DFT results

vdW-DF2 run on Si(OH)(OtBu)3 adsorbed on bare Cu(111), adsorbed without dissociation, 0.67/nm² finished: d_min(O_ads-Cu_surf) = 2.31 Å
rev-vdW-DF2//r²SCAN+rVV10 run on F-covered Al(111) (0.9 F atoms per nm² on the terrace), etch step *AlF + *F → AlF2(g) (the Al is an adatom, and takes F from the terrace), 1.10 nm^2 surface supercell (remark: not checked against measurements; the open-shell product is less sure) finished: E_des of the gaseous product = 2.12 eV
B2GP-PLYP-D3(BJ)//ωB97X-D3(BJ) run on dissociative electron ionisation of an isolated ZnFI molecule into ZnI⁺, atomic fluorine and 2 outgoing electrons (remark: not checked against measurements) finished: thermodynamic threshold (T = 0 K) = 13.33 eV
PBEsol + Boltzmann transport with a constant relaxation time run on orthorhombic CaPdSn (space group Pnma), r2SCAN-optimized geometry with lattice parameters b < a < c (remark: the same calculation in r2SCAN missed its lab check on Hall coefficients for a constant mean free path) finished: ordinary Hall coefficient R_0 at 295 K in a weak field parallel to a (negative for electron-like carriers) = 2.03 ×10⁻¹⁰ m³/C, ordinary Hall coefficient R_0 at 295 K in a weak field parallel to b (negative for electron-like carriers) = -2.64 ×10⁻¹⁰ m³/C, weak-field ordinary Hall constant at 295 K for a c-axis field (positive if hole-like) = -2.11 ×10⁻¹⁰ m³/C, orientationally averaged weak-field ordinary Hall coefficient at 295 K = -0.908 ×10⁻¹⁰ m³/C
B2GP-PLYP-D3(BJ)//ωB97X-D3(BJ) run on the gas-phase ion-pair formation e⁻ + YFCl2 → YCl2⁺ + F⁻ + e⁻ (remark: not checked against measurements) finished: thermodynamic threshold (T = 0 K) = 9.98 eV
B3LYP-D4/C-PCM run on first intermediate in the aqueous cleavage of the Si-C bond of SiF3-CH3 (a cluster model of a low-k organosilicate) by OH⁻, 4 further explicit waters, etchant at 1 mol/L, associative path; at this point: adduct finished: d(Si–C) for the bond to the leaving group = 1.866 Å, silicon–oxygen distance in the new bond = 1.687 Å, angle between the newly formed bond and the leaving-group bond = 124 degrees
r²SCAN-D4//ωB97X-D3(BJ) run on the gas-phase dissociation AuMe3(PMe3) → AuMe2(PMe3) + CH3 (remark: not checked against measurements) finished: dissociation energy at 0 K = 2.27 eV
optB88-vdW//rev-vdW-DF2 run on Ti(HBr)(NH2)Br(a) → Ti(NH2)Br(a) + HBr(a), TiN(100), N/Ti termination (remark: the same calculation in rev-vdW-DF2 missed its lab check; freeing the products takes more than this barrier; a reactant or product has no intact minimum) finished: activation energy from the adsorbed reactant = 0.11 eV
r²SCAN+rVV10 run on polar orthorhombic (Pca21) Hf0.5Zr0.5O2 with La on 6.25% of the cation sites and compensating vacancies on 1.56% of the O sites, (111) film at -1% biaxial strain, one quasi-random Hf15Zr15La2O63 cell, lowest unconstrained path found for polarization reversal in 32 formula units (remark: not checked against measurements) finished: transition-state energy for polarization switching, relative to the initial polar state = 35.6 meV per formula unit
scalar-relativistic r²SCAN run on neutral W atom interacting with a neutral Au atom in vacuum, zero of energy at infinitely separated atoms, lowest electronic state obtained (remark: not checked against measurements) finished: E_int at R = 0.45 Å = 7694.6 eV, E_int at R = 0.5 Å = 5391.7 eV, E_int at R = 0.6 Å = 2741.6 eV, E_int at R = 0.7 Å = 1508.8 eV, E_int at R = 0.8 Å = 866.6 eV, E_int at R = 0.9 Å = 513.0 eV
r²SCAN-D4//ωB97X-D3(BJ) run on the gas-phase dissociative ionization e⁻ + IrMeCl → IrCl⁺ + CH3 + 2 e⁻ (remark: not checked against measurements; a ground state's spin is unsure) finished: thermodynamic threshold (T = 0 K) = 11.68 eV
B2GP-PLYP-D3(BJ)//ωB97X-D3(BJ) run on the gas-phase dissociative ionization e⁻ + In(MeCp)Me → In(MeCp)⁺ + CH3 + 2 e⁻ (remark: not checked against measurements; a structure keeps a stray imaginary mode) finished: thermodynamic threshold (T = 0 K) = 7.61 eV
harmonic transition-state theory on rev-vdW-DF2 run on HCOOH(ads) → HCOO(ads) + H(ads) on Mo(110) at a PhEt precoverage of 1.7 nm⁻², 1.75 nm² cell, PhEt: ethylbenzene (remark: this method missed its lab check on clean surfaces' barriers; the search may have missed a lower arrangement of the layer; any barrier to entering the layer is left out) finished: log10 of the reactive sticking coefficient at 300 °C, neglecting site blocking by the layer = 0.0
PBE0-D3(BJ)//ωB97X-D3(BJ) run on gaseous CoOF2, name: difluorooxocobalt (remark: the doublet is spin-contaminated, so the true gap may differ much) finished: electronic energy of the doublet relative to the quartet = 0.53 eV
RPBE on r²SCAN geometries run on NiSi2 (space group Fm-3m), slip by 1/2[110] on (001), between atomic planes 1.35 Å apart (remark: not checked against measurements) finished: unstable stacking-fault energy, relaxed only along the normal = 1650 mJ/m²
a collision-limit estimate on r²SCAN-D4//PBE0-D3(BJ) run on gas-phase reaction Zr(NH2)2(NMe2)2 → Zr(NH2)(NMe2)2 + NH2 (remark: not checked against measurements) finished: log10 of an upper bound on the high-pressure rate constant in s⁻¹ at 200 °C = -25.4, log10 of an upper bound on the high-pressure rate constant in s⁻¹ at 300 °C = -17.9, log10 of an upper bound on the high-pressure rate constant in s⁻¹ at 400 °C = -12.7
scalar-relativistic r²SCAN run on neutral Cl atom interacting with a neutral Os atom in vacuum, spin-polarized (unrestricted), lowest state found finished: net number of unpaired electrons at 0.7 Å = 1, net number of unpaired electrons at 0.8 Å = 1, net number of unpaired electrons at 0.9 Å = 3, net number of unpaired electrons at 1 Å = 3, net number of unpaired electrons at 1.1 Å = 1, net number of unpaired electrons at 1.2 Å = 1
rev-vdW-DF2//r²SCAN+rVV10 run on bare (110) face of tungsten, reaction Hf(OiPr)4 → Hf(OiPr)3* + OiPr* (Hf(OiPr)4 = tetraisopropoxohafnium) at a full inhibitor layer of bis(dimethylamino)dimethylsilane (bound by SiMe2(NMe2)2 → SiC4H12N* + C2H6N*; 1.3 per nm²), less one molecule per cell,, simulation cell cross-section 1.48 nm² (remark: not checked against measurements) finished: E_TS relative to the separated reactants = -2.02 eV, activation barrier relative to the adsorbed state = 0.39 eV, ΔE‡ shift of the TS level by the inhibitor (inhibited − uninhibited, best site on each) = 0.88 eV, ΔE_rxn (separated reactants → adsorbed products) = -2.19 eV
rev-vdW-DF2 run on reaction HCl* + O* → OH* + Cl* on Al-terminated Al3Ti(110) (remark: this method missed its lab check; a lower minimum lies just before the saddle; no saddle was found on the path; the top lies below the separated reactants or products) finished: peak energy of the proposed reaction pathway with respect to the separately adsorbed reactants = -0.14 eV
r²SCAN+rVV10 run on a free-standing (001) film of 6 cation layers cut from anatase (I41/amd) TiO2, at +2% biaxial strain, bare (remark: not checked against measurements) finished: in-plane σ_bulk parallel to the 3.85 Å cell edge at the same strain (σ > 0 in tension) = 6.21 GPa, in-plane normal stress of the equally strained bulk transverse to the 3.85 Å lattice vector (positive in tension) = 6.24 GPa, absolute value of the bulk shear stress τ_xy at the film's strain (x along the 3.85 Å lattice vector, z along the film normal) = 0.03 GPa, surface excess stress parallel to the cell edge of length 3.85 Å (positive values indicate tension) = -1.38 N/m, transverse surface stress (90° to the 3.85 Å cell axis, tensile > 0) = 5.15 N/m, absolute off-diagonal component of the surface stress tensor, with one axis along the 3.85 Å cell edge = 0.01 N/m
rev-vdW-DF2 run on SiFI3(a) → SiFI2(a) + I(a) on the Si-terminated (111) face of TiSi2, Strukturbericht C54 (remark: not checked against measurements) finished: reaction energy at infinite separation of the adsorbed species = -1.19 eV
transition-state theory on HSE06-D3(BJ)//r²SCAN+rVV10 run on amorphous SiO2 with 4.1 OH per nm², reaction O-H* + Ru(PhEt)(Et-chd) → O-Ru(PhEt)(Et-chd·H)* (Ru(PhEt)(Et-chd) = (1-ethyl-1,4-cyclohexadiene)(ethylbenzene)ruthenium) at a full inhibitor layer of trimethoxy(propyl)silane (bound by Si(nPr)(OMe)3 + H* → SiC5H13O2* + CH4O; 2.8 per nm²), 1.45 nm² cell, gas at 10 Pa (remark: not checked against measurements; a structure isn't fully relaxed; crowded by its periodic images; from a constrained structure, not a true saddle; one patch of a glass that a learned potential made; the final products' energy is unknown; the slab has a lower form; with estimated vibrations) finished: log10(r_net / s⁻¹) per site at 150 °C, competing reactions neglected = -71.2, log10(r_net / s⁻¹) per site at 250 °C, competing reactions neglected = -58.0, log10(r_net / s⁻¹) per site at 350 °C, competing reactions neglected = -49.1
r2SCAN meta-GGA run on amorphous indium zinc oxide with an atomic In:Zn ratio of 1:1, O atom (neighbours Zn at 1.93 Å (which has 3 O), In at 2.06 Å (5 O), Zn at 2.08 Å (4 O); 2.64 Å from the defect) at an O vacancy (charge +1; the missing O was bonded to 3 In and 1 Zn; nearest metals Zn at 1.8 Å, In at 2.1 Å, In at 2.1 Å, In at 2.9 Å and In at 3.1 Å) (remark: a learned potential made the glass; it may ionize in a larger cell; this form is never the stable one in HSE06) finished: N_s↑ − N_s↓ in the atom's PAW sphere = 0.004 electrons, p-orbital spin population in the atom's PAW sphere = 0.069 electrons
GGA-PBEsol run on adsorbed aluminum cluster of 6 atoms on clean ZrN(100), unreacted with the surface (remark: the same calculation in r2SCAN+rVV10 missed its lab check) finished: energy of the heaped or upright form less the flat-lying form = 0.61 eV